monoclinic WMo$_2$N$_3$ [Cm] by GGA-PBEsol (remark: doubtful: it includes the strain energy of another functional's geometry) => ΔE relative to the C2/m ordered structure (50% unlike pairs) 0.682 meV/atom
monoclinic Mg$_2$ZnO$_3$ [C2/m], C2/m-type order, 44% pairs of dissimilar atoms by revTPSS (remark: doubtful: it includes the strain energy of another functional's geometry) => ΔE relative to the C2/m ordered structure (50% unlike pairs) 2.182 meV/atom
Pt3S2Se4 [C2/m], C2/m order with 44% unlike pairs by optB88-vdW (remark: doubtful: it includes the strain energy of another functional's geometry) => ΔE relative to the C2/m ordered structure (50% unlike pairs) 1.286 meV/atom
monoclinic AlSc$_2$N$_3$ [C2/m] by GGA-PBEsol (remark: doubtful: it includes the strain energy of another functional's geometry) => ΔE relative to the C2/m ordered structure (50% unlike pairs) -46.77 meV/atom
monoclinic MgZn$_2$O$_3$ [C2/m], C2/m-type order, 44% pairs of dissimilar atoms by GGA-PBE (remark: doubtful: it includes the strain energy of another functional's geometry) => ΔE relative to the C2/m ordered structure (50% unlike pairs) 1.390 meV/atom
monoclinic Zr$_3$CN$_2$ [C2/m] by PET-OMat-S (machine-learned potential) => ΔE relative to the C2/m ordered structure (50% unlike pairs) -2.096 meV/atom
monoclinic Sc$_2$InN$_3$ [C2/m], C2/m-type order, 44% pairs of dissimilar atoms by DFT-LDA (remark: doubtful: it includes the strain energy of another functional's geometry) => ΔE relative to the C2/m ordered structure (50% unlike pairs) -5.590 meV/atom
monoclinic Ti$_2$NbN$_3$ [C2/m] by SevenNet-0 (machine-learned potential) => ΔE relative to the C2/m ordered structure (50% unlike pairs) 0.056 meV/atom
monoclinic Ta$_2$Nb$_4$C$_3$ [Cm] by r²SCAN (remark: doubtful: it includes the strain energy of another functional's geometry) => ΔE relative to the C2/m ordered structure (50% unlike pairs) -0.484 meV/atom